Task: estimate the PBE result for LaYAl2O6 (R32) (+1% uniaxial strain along [0001]).
Answer: strain-induced change in total energy 1.048 meV/atom and longitudinal stress in uniaxial tension (+) or compression (−) 3.193 GPa

Q: What does PBE give for VGa3 (#223) (remark: not the ground state; doubtful: it includes the strain energy of another functional's geometry)?
A: The formation energy from the elements is 0.08 eV/atom.

Task: estimate the PBEsol result for Ga4InP3As2 (#8).
Answer: formation energy from the elements -0.32 eV/atom

Task: estimate the rev-vdW-DF2 result for rock salt yttrium arsenide (#225) (on the lattice of YP).
Answer: N(E) within ~0.2 eV of E_F 0.114 states/eV per atom, modulus of rigidity (Hill average) 62.97 GPa, E_VRH 158.2 GPa, stiffness matrix element C11 267.0 GPa, stiffness matrix element C12 28.48 GPa and stiffness matrix element C44 39.86 GPa